Calculations on dicobalt hexacarbonyl tert-butylacetylene adsorbed on a full inhibitor layer of aniline (bound by aniline → C6H6N* + ½ H2; 4.5 per nm²) on TiN(100) (clean surface) (slab cell with a surface area of 1.78 nm²) with transition-state theory on r2SCAN+rVV10 (remark: not checked against measurements; with estimated vibrations) yield a log10 of the rate constant of molecular desorption in s⁻¹ (150 °C) of 12.8.

Calculations on tricarbonyl(trimethylenemethane)ruthenium adsorbed on a full inhibitor layer of butanethiol (bound by BuSH + F* → C4H9S* + HF; 4.2 per nm²) on a-HfO₂ (F coverage: 6.7 nm⁻²) (cell footprint 1.19 nm², gas pressure set to 10 Pa) with transition-state theory on rev-vdW-DF2//r2SCAN+rVV10 (remark: not checked against measurements; one patch of a glass that a learned potential made; the slab has a lower form; with estimated vibrations) yield a log10 of the equilibrium fractional coverage by the intact molecule, ignoring reactions (250 °C) of -8.7.